Calculated properties

Compound	Symmetry	System	experiment	Method	Remark	Result
Sb2AsS2	C2/m	substitutional Ga impurity at the As site, substitution level 1/6	-	LDA	-	calculated widest gap near the Fermi level 0.364 eV; calculated gap between filled and empty levels 0.364 eV
K2NaLiTe2	P-4m2	neutral Te vacancy, 24-atom cell	-	HSE06	-	calculated widest gap near the Fermi level 1.516 eV; calculated gap between filled and empty levels 1.035 eV
α-V2O5	Pmmn	Pb substituting for V, 1 in 8	undoped V2O5 (Pmmn): band gap = 2.3 eV	HSE06	doubtful: the cell isn't fully relaxed	calculated widest gap near the Fermi level 3.220 eV; calculated gap between filled and empty levels 3.220 eV; net spin moment of the cell 1 μB; largest spin moment on one atom 0.924 μB
Rb3KS2	P-4m2	-	-	HSE06	-	calculated widest gap near the Fermi level 2.919 eV; calculated gap between filled and empty levels 2.919 eV
A-type yttria	-	-	Y2O3 (Ia-3): band gap = 5.5 eV	evGW0@r2SCAN	-	calculated widest gap near the Fermi level 6.077 eV; calculated gap between filled and empty levels 6.077 eV
In5GaTeSe5	P3m1	-	-	DD-r2SCANH	-	calculated widest gap near the Fermi level 1.127 eV; calculated gap between filled and empty levels 1.127 eV
titanium platinum nickel silicide Ti2PtNiSi2	R3m	neutral Pt on the Ti site (10-fold site), supercell of 24 atoms	-	HSE06	-	calculated widest gap near the Fermi level 0.710 eV; calculated gap between filled and empty levels 0.000 eV
barium lanthanum oxide Ba3La4O9	R3	substitutional Y impurity at the La site (site 4 of 4), substitution level 1/8	-	DSH	-	calculated widest gap near the Fermi level 5.768 eV; calculated gap between filled and empty levels 5.768 eV